| compound | symmetry | theory | total magnetic moment per atom [μB/atom] |
|---|---|---|---|
| potassium ferrite | Cc, no. 9 | DFT (r2SCAN) | 0.00 |